Calculated properties

| Compound | Case | Theory | Remark | (+2/+1) charge transition level above the a-In₂O₃ VBM [eV] | (+1/0) charge transition level above the a-In₂O₃ VBM [eV] |
|---|---|---|---|---|---|
| V_O with added N near the a-HfO₂/a-In₂O₃ interface | 2.0 Å into the amorphous HfO2 from interface 1 | TASK | one site in one model; a metastable level in HSE06; includes a wider rearrangement of the stack; the same calculation in HSE06 missed its lab check | 1.14 | 1.95 |